According to rev-vdW-DF2, the transition state for O diffusion into Al-terminated NiAl(100) (1.5 O atoms per nm², between the lowest-energy surface and subsurface (depth ≤ 2.15 Å) sites) (remark: run without spin, though it may be magnetic) has a maximal displacement magnitude among host atoms of 0.49 Å and an energy cost of distorting the host lattice of 0.90 eV. At the rev-vdW-DF2 level, the transition state for N diffusion into Sc-terminated ScSi(010) (axes c < a < b, the most weakly bound atom of an adsorbed layer of 5.2 N atoms/nm² (3 per cell), with the others left on the surface, between its most stable site on the surface and that up to 2.15 Å deep) shows a greatest distance moved by a host atom under the combined influence of the cell's N atoms of 0.68 Å and a host-lattice strain energy per cell due to all N atoms of 1.51 eV. According to rev-vdW-DF2, the transition state for F diffusion into Si-terminated IrSi(011) (b < a < c setting, 1.3 F/nm², between the best surface site and the best site within 2.15 Å of the surface) (remark: the saddle leads to a state with a displaced host atom) has a maximal displacement magnitude among host atoms of 2.92 Å and an energy cost of distorting the host lattice of 3.19 eV. According to rev-vdW-DF2, subsurface interstitial P under the Ir(100) surface (1.7 P atoms/nm², most stable site 2.15 to 4.3 Å deep) (remark: the real surface reconstructs, unlike this one; a host atom moved far off its site) has a maximal displacement magnitude among host atoms of 1.39 Å and an energy cost of distorting the host lattice of 3.60 eV. At the rev-vdW-DF2 level, atomic H on the Pt(111) surface (the most weakly bound atom of an adsorbed layer of 10.6 H atoms/nm² (5 per cell), with the others left on the surface, most stable site) shows a greatest distance moved by a host atom under the combined influence of the cell's H atoms of 0.08 Å and a host-lattice strain energy per cell due to all H atoms of 0.08 eV. At the rev-vdW-DF2 level, F at a subsurface interstitial site of Ru(10-11) (1.5 F/nm², most stable site at depth ≤ 2.15 Å) shows a maximal displacement magnitude among host atoms of 0.35 Å and an energy cost of distorting the host lattice of 2.65 eV. At the rev-vdW-DF2 level, subsurface F_i at the Ni-terminated δ-Ni<sub>2</sub>Si(100) surface (axis order b < a < c, 1.9 nm⁻² of F, most stable site (depth ≤ 2.15 Å)) shows a maximal displacement magnitude among host atoms of 0.74 Å and an energy cost of distorting the host lattice of 0.95 eV. According to rev-vdW-DF2, Si-terminated NiSi<sub>2</sub>(111) with subsurface interstitial F (weakest-bound of 5 F_ads per cell (9.8 nm⁻²) taken to its lowest-energy site with depth between 2.58 and 5.16 Å, the rest remaining F_ads) has a greatest distance moved by a host atom under the combined influence of the cell's F atoms of 0.94 Å and a host-lattice strain energy per cell due to all F atoms of 1.22 eV. According to rev-vdW-DF2, the transition state for diffusion of B into the Al-terminated γ-TiAl(110) surface (indices of the four-atom cell, 1.5 B atoms/nm², between its most stable site up to 2.15 Å deep and that 2.15 to 5 Å deep) (remark: a whole plane shifted sideways, so it may depend on the slab's size) has a maximal displacement magnitude among host atoms of 0.70 Å and an energy cost of distorting the host lattice of 1.86 eV. At the rev-vdW-DF2 level, interstitial O in the subsurface of Ni/Si-terminated NiSi(010) (cell axes with b < a < c, 1.7 O/nm², most stable site 2.15–4.3 Å below the surface) (remark: metastable, as a structure with a displaced host atom lies lower) shows a maximal displacement magnitude among host atoms of 0.60 Å and an energy cost of distorting the host lattice of 1.60 eV. According to rev-vdW-DF2, interstitial N in the subsurface of Si/Ti-terminated Ti<sub>5</sub>Si<sub>3</sub>(0001) (2.1 N nm⁻², minimum-energy site for 2.15 Å ≤ depth ≤ 4.3 Å) has a maximal displacement magnitude among host atoms of 0.10 Å and an energy cost of distorting the host lattice of 0.24 eV. At the rev-vdW-DF2 level, subsurface interstitial F under the Si-terminated C49-TiSi2(021) surface (axes a < c < b, 1.2 F atoms/nm², most stable site 2.37 to 4.73 Å deep) (remark: the real surface would probably be partly covered by its own adatoms; metastable, as a structure with a displaced host atom lies lower) shows a maximal displacement magnitude among host atoms of 0.75 Å and an energy cost of distorting the host lattice of 1.97 eV. According to rev-vdW-DF2, atomic F on the ferromagnetic Co(0001) surface (the most weakly bound atom of an adsorbed layer of 10.5 F atoms/nm² (5 per cell), with the others left on the surface, most stable site) (remark: metastable, as a structure with another adatom moved lies lower) has a greatest distance moved by a host atom under the combined influence of the cell's F atoms of 0.14 Å and a host-lattice strain energy per cell due to all F atoms of 0.20 eV. According to rev-vdW-DF2, Si-terminated NbSi<sub>2</sub>(10-12) with subsurface interstitial B (1.0 B/nm², most stable site at depth ≤ 2.15 Å) has a maximal displacement magnitude among host atoms of 0.51 Å and an energy cost of distorting the host lattice of 0.91 eV. According to rev-vdW-DF2, S at a subsurface interstitial site of Ti(0001) (1.9 S/nm², most stable site at depth ≤ 2.15 Å) (remark: magnetic, but relaxed without spin) has a maximal displacement magnitude among host atoms of 1.19 Å and an energy cost of distorting the host lattice of 1.83 eV. According to rev-vdW-DF2, the transition state for diffusion of N into the Al-terminated θ-CuAl2(001) surface (the most weakly bound atom of an adsorbed layer of 9.6 N atoms/nm² (7 per cell), with the others left on the surface, between its most stable site on the surface and that up to 2.15 Å deep) (remark: the layer reconstructs the surface, and other reconstructions may be lower; a whole plane shifted sideways, so it may depend on the slab's size) has a greatest distance moved by a host atom under the combined influence of the cell's N atoms of 1.78 Å.